According to SevenNet-0 (machine-learned potential), Pt4CoV5(110) (P4/mmm) (7.5 Å thick) has a surface energy of 1.98 J/m2.